Simulation summary

Task: estimate the transition-state theory with Eckart tunneling on PBE0-D3(BJ)//ωB97X-D3(BJ) result for the gas-phase reaction HfI4 + B(OH)(OSiH3)2 → Hf(OB(OSiH3)2)I3 + HI (second reactant: a molecular model of boron's hydroxyl; surface modeled: silica) (remark: not checked against measurements; another of the model's groups binds in the highest saddle, which may lie too low).
Answer: log10 of the rate constant in cm³ molecule⁻¹ s⁻¹ (100 °C, high-pressure limit) -16.7, log10 of the rate constant in cm³ molecule⁻¹ s⁻¹ (200 °C, high-pressure limit) -16.5, log10 of the rate constant in cm³ molecule⁻¹ s⁻¹ (300 °C, high-pressure limit) -16.3 and log10 of the rate constant in cm³ molecule⁻¹ s⁻¹ (400 °C, high-pressure limit) -16.2